First-principles data

Co<sub>4</sub>AsSb<sub>3</sub> (space group Pmm2), substitutional Bi impurity at the Sb site (site 2 of 3), 1 in 12 by DFT-r2SCAN → a-axis lattice constant 3.777 Å, cell length b 5.138 Å, c-axis lattice parameter 6.556 Å, average distance from the dopant site to its 6 nearest neighbors 2.613 Å, relative change in mean atomic volume 0.766 %
PtNiCu<sub>3</sub> (space group Imm2), (010) slab, 7.0 Å film by DFT-r2SCAN → D(E) averaged from about 0.2 eV below to about 0.2 eV above E<sub>F</sub> 0.816 states/eV per atom
Ti<sub>2</sub>MoMn<sub>3</sub> (space group P4/mmm) by DFT-PBEsol → theoretical E<sub>g</sub> 0.00 eV
Mn<sub>2</sub>Ga<sub>2</sub>Se<sub>5</sub> (space group P-3m1) by DFT-r2SCAN (remark: not the ground state; doubtful) → spin polarisation near the Fermi level 70.24 %
YAlSi<sub>2</sub> (space group P-3m1), (10-11) slab, 13.5 Å film by DFT-r2SCAN → WF 4.33 eV
CaMg<sub>2</sub>Cu<sub>4</sub> (space group I4/mcm) by DFT-r2SCAN → mean atomic volume 17.2 Å³ per atom
Mn4NiAuN2 (space group P-6m2) by DFT-PBEsol → mean atomic volume 10.7 Å³ per atom
Ga<sub>2</sub>Al<sub>3</sub>N<sub>5</sub> (space group Imm2), substitutional Si impurity at the Ga site, 1 in 10 by DFT-HSE06 → energy of substitution 0.65 eV
BaPt<sub>2</sub>Al<sub>2</sub> (space group P4/nmm), neutral Pt self-interstitial, 30-atom cell, from the pure elements by DFT-PBEsol → defect formation energy 0.55 eV
Ti<sub>2</sub>TaNbC<sub>4</sub> (space group I4/mmm), substitutional P impurity at the C site (next to 2 Nb, 2 Ta and 2 Ti), 1 in 16 by DFT-r2SCAN → D(E) averaged from about 0.4 eV below to about 0.4 eV above E<sub>F</sub> 0.281 states/eV per atom
WMoRu<sub>6</sub> (space group P-3m1), (0001) slab, 8.6 Å film by DFT-r2SCAN → D(E) averaged from about 0.2 eV below to about 0.2 eV above E<sub>F</sub> 0.966 states/eV per atom
Cu<sub>2</sub>HfP<sub>2</sub> (space group P-3m1), substitutional Ta impurity at the Hf site, 1 in 6 by r2SCAN+D3(BJ) → energy of substitution 2.13 eV
CaZrNbVO<sub>8</sub> (space group I-4m2) by BEEF-vdW → elastic stiffness constant C<sub>44</sub> 12.50 GPa, highest zone-center phonon frequency of the computed cell 886.0 cm⁻¹, Voigt-Reuss-Hill Poisson ratio ν<sub>VRH</sub> 0.387, longitudinal wave velocity of the polycrystalline aggregate 6.456 km s⁻¹, isotropic aggregate V<sub>S</sub> 2.773 km s⁻¹, Debye temperature from elastic wave velocities 389.9 K
Pb<sub>2</sub>Sn<sub>2</sub>S<sub>3</sub>Se (space group R-3m), substitutional Bi impurity at the Pb site, 1 in 8 by DFT-HSE06 → theoretical widest DOS gap near the Fermi level E<sub>F</sub> 0.512 eV, theoretical HOMO-LUMO energy gap ΔE<sub>HL</sub> 0.000 eV
ZrWSi (space group Pnma), (001) slab, 8.2 Å film by DFT (LDA) → WF 4.34 eV
wurtzite-derived beryllium silicon nitride, (100) slab, 10.0 Å film by WC → ionization energy 5.62 eV
ZrAuGe<sub>2</sub> (space group P4/nmm), substitutional Al impurity at the Ge site (next to 4 Ge and 4 Zr), 1 in 16 by DFT-PBEsol → D(E) averaged from about 0.4 eV below to about 0.4 eV above E<sub>F</sub> 0.447 states/eV per atom
PtPdNi<sub>2</sub> (space group R3m), (11-20) slab, 5.3 Å film by DFT-PBEsol → D(E) averaged from about 0.2 eV below to about 0.2 eV above E<sub>F</sub> 1.660 states/eV per atom, spin polarisation near the Fermi level -73.33 %, largest single-site spin moment (m<sub>max</sub>) 0.929 μB
vanadium aluminum carbide MAX phase by DFT (LDA) → D(E) averaged from about 0.4 eV below to about 0.4 eV above E<sub>F</sub> 0.546 states/eV per atom
SrHfZr<sub>2</sub>N<sub>4</sub> (space group R3m), substitutional Ti impurity at the Zr site (site 2 of 2), 1 in 8 by r2SCAN+SOC (remark: doubtful: it includes the strain energy of another functional's geometry) → energy of substitution 0.67 eV
HfSe<sub>5</sub> (space group Cmcm), neutral Hf monovacancy, 36-atom cell by rev-vdW-DF2 (remark: doubtful) → net magnetic moment of the simulation cell (spin only) 0.159 μB, largest single-site spin moment (m<sub>max</sub>) 0.010 μB
HfPt2Cu (space group I4/mmm), (100) surface, 4.0 Å film by DFT-HSE06 → theoretical E<sub>g</sub> 0.00 eV
Ba<sub>3</sub>MnGe<sub>2</sub>O<sub>8</sub> (space group P-3m1), neutral antisite Mn on the Ge sublattice, 28-atom cell, from the pure elements by DFT-HSE06 (remark: doubtful: it includes the strain energy of another functional's geometry) → defect formation energy 1.95 eV
CuAgP2Se2 (space group Pmc21) by DFT-PBEsol → mean atomic volume 20.5 Å³ per atom
Mg<sub>2</sub>AgGaS<sub>4</sub> (space group I-42m) by DFT-PBEsol → G<sub>Hill</sub> 19.54 GPa, Hill-averaged Young's modulus 53.21 GPa, elastic stiffness constant C<sub>11</sub> 81.46 GPa, elastic stiffness constant C<sub>12</sub> 58.55 GPa, elastic stiffness constant C<sub>13</sub> 55.87 GPa
BaNi<sub>4</sub>Au<sub>8</sub> (space group I4/mmm), neutral Ni self-interstitial, 26-atom cell by DFT-PBEsol (remark: doubtful: it relaxed to a cell whose proportions differ from the given one's by over 8%) → D(E) averaged from about 0.4 eV below to about 0.4 eV above E<sub>F</sub> 0.897 states/eV per atom
CaMgCo<sub>3</sub>O<sub>8</sub> (space group Cm) by DFT-PBEsol → ΔH<sub>f</sub> -1.65 eV atom⁻¹
Ni<sub>3</sub>Cu (space group Pmm2), substitutional Au impurity at the Ni site (site 1 of 3), 1 in 24 by DFT-PBEsol → energy of substitution 0.33 eV
Ag<sub>3</sub>SiTe<sub>4</sub> (space group I-42m), (100) slab, 15.4 Å film by DFT-r2SCAN → theoretical E<sub>g</sub> 0.00 eV
Pt<sub>3</sub>In (space group C2/m), substitutional Pb impurity at the In site, 1 in 8 by DFT-PBEsol → D(E) averaged from about 0.4 eV below to about 0.4 eV above E<sub>F</sub> 0.646 states/eV per atom
D022 VPt<sub>3</sub>, (100) slab, 3.8 Å film by vdW-DF-cx → WF 5.33 eV
L12 TaCo<sub>3</sub>, substitutional Mo impurity at the Ta site, 1 in 8 by DFT-PBEsol → D(E) averaged from about 0.4 eV below to about 0.4 eV above E<sub>F</sub> 1.028 states/eV per atom